Simulation summary

Formula & Case & Theory & Remark & Result \\
\hline
surface obtained from clean α-Al2O3(1-102) by exchanging 1.6 O/nm² for 2 Br apiece & 1.22 nm² slab cell & r²SCAN+rVV10 & a rebuilt layer, which a real surface needn't reach; from a provisional projection & average Al-O back-bond ICOHP before surface modification (bonds that stay intact, surface Al that receives 1 added Br) -5.00 eV; ⟨ICOHP⟩ of intact Al–O backbonds, after modification, surface Al with 1 added Br -4.80 eV \\
α-quartz SiO2(10-10) with 7.6 vicinal silanols per nm², after replacing 5.3 OH per nm² by Cl & 1.31 nm² slab cell & r²SCAN+rVV10 & from a provisional projection & average Si-O back-bond ICOHP before surface modification (bonds that stay intact, surface Si that receives 1 added Cl) -9.01 eV; ⟨ICOHP⟩ of intact Si–O backbonds, after modification, surface Si with 1 added Cl -8.87 eV \\